At the DFT (r2SCAN) level, ramsdellite-type TiO2(100) (18.8 Å slab) shows a surface energy of 0.68 J/m2. When TiO2 (rutile, P42/mnm) is measured, the mean surface energy is 2.2 J/m² (anhydrous surface).

At the DFT (PBEsol) level, a Pb atom occupying a Ga lattice site (next to 1 Se and 3 Te) in Ga2SeTe2 (Cm, monoclinic) (1/12 substitution) shows a density of states within about 0.4 eV of the Fermi level of 0.190 states/eV per atom.

According to DFT (r2SCAN), Pt2B (Pnnm, orthorhombic) has a volume of 13.1 Å³/atom.

At the PET-OMAD-S (machine-learned potential) level, ZrTi6SnSi3 (R3m, rhombohedral) shows a volume of 16.2 Å³/atom.

According to HSE12, Sc2CF2 (R-3m, rhombohedral) has a calculated band gap of 2.19 eV.

At the DFT (r2SCAN) level, a N atom occupying an As lattice site in chalcopyrite CdGeAs2 (1/16 substitution) shows a lattice constant a of 5.938 Å, a lattice constant c of 11.01 Å, a mean distance from the doped site to its 4 nearest neighbours of 2.146 Å and a change in volume per atom of -3.898 %.

According to DFT (r2SCAN), Hf2PdZnGe2 (Pmc21, orthorhombic) has a density of states within about 0.4 eV of the Fermi level of 0.490 states/eV per atom.

According to DFT (LDA), Ta substituting for Pb (site 1 of 2) in Pb3O4 (Pbam) (1 in 12) (remark: doubtful: it includes the strain energy of another functional's geometry) has a substitution energy of -6.42 eV.

According to hybrid DFT (HSE06), Sb substituting for Te in KAuTe2 (P4/mbm) (1 in 16) has a calculated widest gap near the Fermi level of 0.700 eV, a calculated gap between filled and empty levels of 0.700 eV, a net spin moment of the cell of 1 μB and a largest spin moment on one atom of 0.421 μB.

According to r2SCAN+rVV10, VNi(001) (P4/nmm, tetragonal) (10.8 Å slab) has a density of states within about 0.2 eV of the Fermi level of 0.902 states/eV per atom, a spin polarisation near the Fermi level of 30.18 % and a largest spin moment on one atom of 1.682 μB.

According to hybrid DFT (HSE06), a C atom occupying an As lattice site in Ba2MgAs2 (Ibam, orthorhombic) (1/12 substitution) has a calculated widest gap near the Fermi level of 1.113 eV, a calculated gap between filled and empty levels of 1.113 eV and a net spin moment of the cell of 1 μB.

According to optB88-vdW, In substituting for Si (8-fold site) in Sc2Pt4AlSi3 (P-4m2) (1 in 12) has a density of states within about 0.4 eV of the Fermi level of 0.575 states/eV per atom.

At the DFT (r2SCAN) level, SrPd2Si2(100) (I4/mmm, tetragonal) (10.7 Å slab) shows a density of states within about 0.2 eV of the Fermi level of 0.511 states/eV per atom.

According to r2SCAN+D3(BJ)-ATM, a Ti atom occupying a Ca lattice site in cubic inverse perovskite Ca3GeO (1/24 substitution) (remark: doubtful) has a substitution energy of 1.97 eV.

According to SevenNet-l3i5 (machine-learned potential), a Ce atom occupying a Ti lattice site (12-fold site) in Ti5Se4 (I4/m, tetragonal) (1/15 substitution) has a substitution energy of 1.16 eV.

According to HSE03, Hf2Ga2Al(100) (Fdd2, orthorhombic) (9.3 Å slab) has a work function of 4.02 eV.